Pb2Zn2SnSe5 (R3m); PBEsol; enthalpy of formation -0.43 eV/atom
BaAuZn2Ga (I4mm); PBEsol+D3(BJ); enthalpy of formation -0.40 eV/atom
ZrPtS4 (C2/m); LDA (remark: doubtful: it includes the strain energy of another functional's geometry); enthalpy of formation -1.18 eV/atom
W2Ta3Ni (P4/mmm); r2SCAN+rVV10; enthalpy of formation 0.11 eV/atom
YScS (P4/nmm); HSE06 (remark: doubtful: it includes the strain energy of another functional's geometry); enthalpy of formation -1.18 eV/atom
Mg5CoS6 (C2/m); PBEsol; enthalpy of formation -1.20 eV/atom
Zr4VGe3 (I4/mcm); PET-OMat-S (machine-learned potential); enthalpy of formation -0.71 eV/atom
Ag3AlB8 (P6/mmm); PBEsol; enthalpy of formation 0.34 eV/atom
LaY2Co2B2O3 (I4/mmm); SOGGA; enthalpy of formation -1.89 eV/atom
NaHgS (C2/m); PBEsol; enthalpy of formation -0.58 eV/atom
NiPt2Cu3 (Pmmm); PBEsol; enthalpy of formation -0.08 eV/atom
Ag6Pd (R-3); r2SCAN+rVV10; enthalpy of formation -0.04 eV/atom
FeCo3B2 (Fmm2); PBEsol; enthalpy of formation -0.32 eV/atom
NiAl (P213); SevenNet-0 (machine-learned potential); enthalpy of formation -0.64 eV/atom [observed: NiAl (Pm-3m): formation enthalpy -28.1 kcal/mol (298 K)]
Zn4S3Te (Pm); r2SCAN; enthalpy of formation -0.83 eV/atom
Fe5Ga (P4/mmm); AM05 (remark: doubtful: it includes the strain energy of another functional's geometry); enthalpy of formation -0.03 eV/atom
Li3TeS3F (R3m); r2SCAN; enthalpy of formation -1.38 eV/atom
Fe4AuGeC2 (P-6m2); LDA; enthalpy of formation -0.03 eV/atom
Ta2Mn2Cr3Ru (Pmmm); LDA (remark: doubtful: it includes the strain energy of another functional's geometry); enthalpy of formation 0.10 eV/atom
Tl2PdS2 (Cmc21); PBEsol; enthalpy of formation -0.33 eV/atom
Ta8Ru3Cu (P4/mmm); LDA (remark: doubtful: it includes the strain energy of another functional's geometry); enthalpy of formation -0.14 eV/atom
Zr4TiC2Se (P-6m2); MACE-MPA-0 (machine-learned potential); enthalpy of formation -0.76 eV/atom
HgCu5 (Amm2); LDA (remark: doubtful: it relaxed to a cell whose proportions differ from the given one's by over 8%); enthalpy of formation -0.01 eV/atom
CdHg3STe3 (Amm2); r2SCAN; enthalpy of formation -0.25 eV/atom
MgLaPd2 (R-3m); vdW-DF-cx (remark: doubtful: it includes the strain energy of another functional's geometry); enthalpy of formation -0.71 eV/atom
SnGeP2 (I-42d); PET-MAD-S 1.6 (machine-learned potential); enthalpy of formation 0.17 eV/atom
Hf4N2O5 (I4cm); WC (remark: doubtful: it includes the strain energy of another functional's geometry); enthalpy of formation -3.18 eV/atom
CrPt4Au3 (I4/mmm); BEEF-vdW (remark: doubtful: it includes the strain energy of another functional's geometry); enthalpy of formation 0.02 eV/atom
Y4Co2Sn5 (C2/m); SOGGA11 (remark: doubtful: it includes the strain energy of another functional's geometry); enthalpy of formation -0.79 eV/atom
Mg4In3Sn (P4/mmm); AM05; enthalpy of formation -0.13 eV/atom
IrRh6Cd (P4/mmm); r2SCAN+SOC; enthalpy of formation -0.01 eV/atom
GeWS2Se2 (C2/m); HSE06 (remark: doubtful: it includes the strain energy of another functional's geometry); enthalpy of formation -0.27 eV/atom